AlCu [Pm-3m] | DFT (PBEsol) | density: 5.808 g/cm3 | mean nearest-neighbour distance: 2.562 Å | a-axis length: 2.958 Å | mean distance between the aluminum site and the 8 closest atoms: 2.562 Å; vs experiment: AlCu (η, C2/m): density = 5.31 g/cm³